DFT results

ZnMgSi2N4 [P2_1, monoclinic] was studied in r2SCAN, where its shear modulus of elasticity equals 120 GPa and its Young's modulus (Y) equals 300 GPa. the lanthanum aluminum nitride LaAlN2 [P3_121, trigonal] was studied in r2SCAN, where its shear modulus of elasticity equals 86 GPa and its Young's modulus (Y) equals 217 GPa. Within r2SCAN, GeSb3O6 [P2_1, monoclinic] is found to have a shear modulus of elasticity of 23 GPa and a Young's modulus (Y) of 54 GPa. HoB12 [Fm-3m] was studied in r2SCAN, where its shear modulus of elasticity equals 212 GPa and its Young's modulus (Y) equals 485 GPa. Within r2SCAN, AlCrB2O6 [R-3, rhombohedral] is found to have a shear modulus of elasticity of 140 GPa and a Young's modulus (Y) of 346 GPa. Within r2SCAN, Nb6C5H [C2/m, monoclinic] is found to have a shear modulus of elasticity of 165 GPa and a Young's modulus (Y) of 409 GPa. Hf2SnO2 [I4/mmm] was studied in r2SCAN, where its shear modulus of elasticity equals 41 GPa and its Young's modulus (Y) equals 114 GPa. Within r²SCAN+rVV10, TiP2O7 [Fdd2, orthorhombic] is found to have a shear modulus of elasticity of 44 GPa and a Young's modulus (Y) of 105 GPa. the zirconium zinc aluminum nitride Zr3Zn2AlN [Fd-3m, cubic] was studied in r2SCAN, where its shear modulus of elasticity equals 92 GPa and its Young's modulus (Y) equals 226 GPa. Zr3N2 [Pnma] was studied in r2SCAN, where its shear modulus of elasticity equals 102 GPa and its Young's modulus (Y) equals 260 GPa. Within r²SCAN+rVV10, InNaGeSiAs4 [I-4, tetragonal] is found to have a shear modulus of elasticity of 18 GPa and a Young's modulus (Y) of 48 GPa. Gd2Si2O7 [P-1, triclinic] was studied in r2SCAN, where its shear modulus of elasticity equals 52 GPa and its Young's modulus (Y) equals 137 GPa. Ag3Ge5P6 [I-43m, cubic] was studied in r2SCAN, where its shear modulus of elasticity equals 41 GPa and its Young's modulus (Y) equals 103 GPa. Within r2SCAN, TiV2Cu [P4/nmm] is found to have a shear modulus of elasticity of 48 GPa and a Young's modulus (Y) of 128 GPa. Within r2SCAN, Pd2ThS4 [I41/a] is found to have a shear modulus of elasticity of 26 GPa and a Young's modulus (Y) of 72 GPa. Within r2SCAN, Sc4MgLi2Ge2Si6O24 [P-1, triclinic] is found to have a shear modulus of elasticity of 54 GPa and a Young's modulus (Y) of 130 GPa.